compound & case & theory & remark & result \\
\hline
a-SiO$_{2}$ (4.1 OH/nm²) & bis(cyclopentadienyl)dimethylhafnium adsorbed on a full inhibitor layer of (dimethylamino)trimethylsilane (bound by SiMe3(NMe2) + H* → SiC3H9* + C2H7N; 2.8 per nm²), less one molecule per cell,, surface cell area 1.45 nm², p = 10 Pa & transition-state theory on r2SCAN+rVV10 & not checked against measurements; one patch of a glass that a learned potential made; the slab has a lower form; with estimated vibrations & log10 of the equilibrium fractional coverage by the intact molecule, ignoring reactions (250 °C) -7.3 \\
clean (111) facet of Cu & HfCl4 adsorbed on a full inhibitor layer of hexafluoroacetylacetone (enol) (bound by Hhfac → C5HO2F6* + ½ H2; 2.7 per nm²), less one molecule per cell,, surface cell area 1.48 nm², p = 10 Pa & transition-state theory on rev-vdW-DF2//r2SCAN+rVV10 & not checked against measurements; with estimated vibrations & log10 of the equilibrium fractional coverage by the intact molecule, ignoring reactions (250 °C) -7.0 \\
amorphous Al2O3 with 7.2 OH per nm² & MoCl5 adsorbed on a full inhibitor layer of CF3COOH (bound by CF3COOH + OH* → C2O2F3* + H2O; 3.6 per nm²), 1.11 nm² cell, gas at 10 Pa & transition-state theory on HSE06-D3(BJ)//r2SCAN+rVV10 & not checked against measurements; one patch of a glass that a learned potential made; the slab has a lower form; with estimated vibrations & log10 of the equilibrium fractional coverage by the intact molecule, ignoring reactions (400 °C) -10.4 \\
clean (110) facet of W & MoOF4 adsorbed on a full inhibitor layer of bis(dimethylamino)dimethylsilane (bound by SiMe2(NMe2)2 → SiC4H12N* + C2H6N*; 1.3 per nm²), surface cell area 1.48 nm², p = 10 Pa & transition-state theory on r2SCAN+rVV10 & not checked against measurements; with estimated vibrations & log10 of the equilibrium fractional coverage by the intact molecule, ignoring reactions (400 °C) -1.4 \\
clean (110) facet of Mo & bis(ethylcyclopentadienyl)ruthenium adsorbed on a full inhibitor layer of pyridine (bound by pyridine → C5H4N* + ½ H2; 4.6 per nm²), less one molecule per cell,, surface cell area 1.54 nm², p = 10 Pa & transition-state theory on r2SCAN+rVV10 & not checked against measurements; with estimated vibrations & log10 of the equilibrium fractional coverage by the intact molecule, ignoring reactions (250 °C) -6.9 \\
amorphous Si$_{3}$N$_{4}$ film surface with NH$_{2}$ and NH site densities of 4.3 and 4.3 nm⁻², respectively & dimethylbis(methylcyclopentadienyl)hafnium adsorbed, surface cell area 2.33 nm², p = 10 Pa & transition-state theory on r2SCAN+rVV10 & not checked against measurements; one patch of a glass that a learned potential made; the slab has a lower form & log10 of the equilibrium fractional coverage by the intact molecule, ignoring reactions (250 °C) -6.2 \\
TiN(111) covered by a complete O layer continuing the N sublattice, with H on one third of the O atoms & 3-hexyne adsorbed, surface cell area 0.93 nm², p = 10 Pa & transition-state theory on optB88-vdW//r2SCAN+rVV10 & not checked against measurements & log10 of the equilibrium fractional coverage by the intact molecule, ignoring reactions (250 °C) -4.5 \\
adsorbate-free Si(100) with p(2×2) dimer buckling & PH3 adsorbed, surface cell area 1.18 nm², p = 10 Pa & transition-state theory on rev-vdW-DF2//r2SCAN+rVV10 & this method missed its lab check on desorption & log10 of the equilibrium fractional coverage by the intact molecule, ignoring reactions (250 °C) -1.4 \\
bare Ru(0001) & pinacolborane adsorbed, 1.01 nm² cell, gas at 10 Pa & transition-state theory on r2SCAN+rVV10 & - & log10 of the equilibrium fractional coverage by the intact molecule, ignoring reactions (250 °C) -5.7 \\
bare amorphous HfO2 & MoCl5 adsorbed on a full inhibitor layer of (dimethylamino)trimethylsilane (bound by SiMe3(NMe2) → SiC3H9* + C2H6N*; 0.8 per nm²), 1.19 nm² cell, gas at 10 Pa & transition-state theory on optB88-vdW//r2SCAN+rVV10 & not checked against measurements; one patch of a glass that a learned potential made; with estimated vibrations & log10 of the equilibrium fractional coverage by the intact molecule, ignoring reactions (400 °C) 0.0 \\
OH-terminated a-MoO$_{3}$ (4.1 OH/nm²) as a model for molybdenum native oxide & MoO2Cl2 adsorbed on a full inhibitor layer of butylphosphonic acid (bound by BuPO3H2 + OH* → PC4H10O3* + H2O; 3.4 per nm²), surface cell area 1.46 nm², p = 10 Pa & transition-state theory on r2SCAN+rVV10 & not checked against measurements; one patch of a glass that a learned potential made; with estimated vibrations & log10 of the equilibrium fractional coverage by the intact molecule, ignoring reactions (400 °C) -9.0 \\
clean (111) facet of Pt & HfCl4 adsorbed on a full inhibitor layer of (dimethylamino)trimethylsilane (bound by SiMe3(NMe2) → SiC5H14N* + ½ H2; 1.8 per nm²), less one molecule per cell,, surface cell area 1.67 nm², p = 10 Pa & transition-state theory on rev-vdW-DF2//r2SCAN+rVV10 & not checked against measurements; with estimated vibrations & log10 of the equilibrium fractional coverage by the intact molecule, ignoring reactions (250 °C) 0.0 \\